Simulation summary

Formula & System & Functional & Remark & Isotropic component of the tin-119 hyperfine tensor [MHz] & Anisotropic ¹¹⁹Sn hyperfine coupling constant b (A∥ = a + 2b) [MHz] \\
\hline
rutile SnO$_{2}$ & In incorporated on the Sn sublattice (InSn), charge 0, spin 1/2, about Cs symmetry, nucleus: Sn with 6 O at 2.04 to 2.08 Å, 4.89 Å from the atom with the most spin, mean of 2 alike & r2SCAN on HSE06 geometries & the isotropic part lacks core polarization & 24.7 & -0.30 \\